Computed values

Task: estimate the PBEsol result for Si: the Si(001) surface with 1 B, 2 Cl and 1 H added, structure 7debd7.
Answer: ΔE vs. initial structure -0.05 eV